Computed values

Task: estimate the r2SCAN meta-GGA result for a free-standing 0.73 nm thick (100) film of PtAl (P213) (6 atomic layers, both faces Al/Pt-terminated and cut 0.92 Å above the next Al/Pt layer, with 4.2 Cl atoms/nm² adsorbed in an ordered layer on the top face, 300 K, current along the more conductive in-plane <100> axis, by projection on atomic spheres).
Answer: proportion of the total ballistic conductance G_bal on the Al and Pt atoms of plane 6 from the top 15.0 %

Task: estimate the r2SCAN meta-GGA result for a substrate-free layer, 1.1 nm thick, parallel to the (100) plane of Al2 Au1 (No. 225) (7 atomic layers, Al-terminated on both sides, T = 300 K, transport along [011], projected onto atomic spheres).
Answer: proportion of the total ballistic conductance G_bal in atomic plane 1 from the top (a plane of aluminum) 17.2 %, proportion of the total ballistic conductance G_bal in atomic plane 2 from the top (a plane of gold) 16.0 %, proportion of the total ballistic conductance G_bal in atomic plane 3 from the top (a plane of aluminum) 9.3 % and proportion of the total ballistic conductance G_bal in atomic plane 4 from the top (a plane of gold) 15.0 %

Q: What does r2SCAN meta-GGA give for a substrate-free layer, 1.88 nm thick, parallel to the (101) plane of Al3 Os2 (No. 139) (31 atomic planes thick, aluminum outermost on each side, initially 0.59 Å from the aluminum plane beneath, conduction along [010] at 300 K, decomposed by atomic-sphere weights) (remark: magnetic here, unlike the bulk, perhaps spuriously; functionals differ widely on its moments)?
A: The proportion of the total ballistic conductance G_bal in atomic plane 7 from the top (a plane of aluminum) is 0.8 %, the proportion of the total ballistic conductance G_bal in atomic plane 8 from the top (a plane of osmium) is 7.6 %, the proportion of the total ballistic conductance G_bal in atomic plane 9 from the top (a plane of osmium) is 7.1 %, the proportion of the total ballistic conductance G_bal in atomic plane 10 from the top (a plane of aluminum) is 0.7 %, the proportion of the total ballistic conductance G_bal in atomic plane 11 from the top (a plane of aluminum) is 0.3 % and the proportion of the total ballistic conductance G_bal in atomic plane 12 from the top (a plane of aluminum) is 0.8 %.

Q: What does r2SCAN meta-GGA give for a free-standing 1.06 nm thick (01-12) film of Pt2Al3 (P-3m1) (15 atomic layers, 300 K, current along [2-1-10], by projection on atomic spheres)?
A: The proportion of the total ballistic conductance G_bal in atomic plane 1 from the top (a plane of aluminum) is 1.8 %, the proportion of the total ballistic conductance G_bal on the Al and Pt atoms of plane 2 from the top is 19.1 %, the proportion of the total ballistic conductance G_bal in atomic plane 3 from the top (a plane of aluminum) is 2.1 %, the proportion of the total ballistic conductance G_bal in atomic plane 4 from the top (a plane of aluminum) is 1.2 %, the proportion of the total ballistic conductance G_bal on the Al and Pt atoms of plane 5 from the top is 15.8 % and the proportion of the total ballistic conductance G_bal in atomic plane 6 from the top (a plane of aluminum) is 1.1 %.

Q: What does r2SCAN meta-GGA give for a substrate-free layer, 1.17 nm thick, parallel to the (001) plane of As1 Ta1 (No. 109) (asymmetric slab of 8 atomic layers, Ta-terminated top surface with an ordered H adlayer at 8.4 atoms/nm², T = 300 K, transport along the lower-conductance in-plane <100> direction, projected onto atomic spheres)?
A: The proportion of the total ballistic conductance G_bal in atomic plane 6 from the top (a plane of arsenic) is 2.8 %, the proportion of the total ballistic conductance G_bal in atomic plane 7 from the top (a plane of tantalum) is 11.9 % and the proportion of the total ballistic conductance G_bal in atomic plane 8 from the top (a plane of arsenic) is 11.2 %.

Task: estimate the r2SCAN meta-GGA result for a substrate-free layer, 0.63 nm thick, parallel to the (110) plane of C1 Ta1 (No. 225) (4 atomic layers thick, [1-10] transport at 300 K, states projected onto atom-centered spheres).
Answer: proportion of the total ballistic conductance G_bal on the Ta and C atoms of plane 1 from the top 32.3 % and proportion of the total ballistic conductance G_bal on the Ta and C atoms of plane 2 from the top 17.7 %